{"compound": "ZnHf2Sb3", "space_group": "P-4m2", "method": "DFT (r2SCAN)", "E_f [eV/atom]": -0.45}